Calculated properties

Calculations on an S atom (in CH3O3S; bonded to 3 O and C; accepting an H bond from O) of the adsorbed product of the step OH* + MeSO3H → O3SMe* + H2O on hydroxylated β-Ga2O3(010) surface with 5.8 terminal and 5.8 bridging OH groups per nm² (coverage = 0.73/nm2) with PBEsol ΔSCF on r²SCAN+rVV10 geometries (remark: its lab check passed, but had no case like this; the product may have lower forms) yield a S 2p3/2 core-level binding energy (CLBE, from the surface's pre-adsorption vacuum level, aligned to one measured peak) of 173.04 eV.